Calculated properties

S substituting for Al at the Σ3 (112)[1-10] symmetric tilt grain boundary in CsCl-type IrAl, substituting for Al 1.1 Å from the boundary plane, one solute atom per 0.88 nm² by r²SCAN (remark: not checked against measurements) => energy of the segregated solute minus that of the solute on a substitutional site in bulk IrAl -1.79 eV
P substituting for Ir at the metastable form of the coincidence interface of IrAl(110) with O-terminated α-quartz SiO2(0001), substituting on the most open Ir site, one solute atom per 1.27 nm², matched at 10:6 surface cells, rotated by 0°, SiO<sub>2</sub> strained by 1.4% and -0.6% by r²SCAN (remark: not checked against measurements; an idealized interface, with no sites tried inside the SiO2; the partner has distorted; the clean interface may be only metastable; the host has moments that may be an artifact) => energy of the segregated solute minus that of the solute on a substitutional site in bulk IrAl -5.69 eV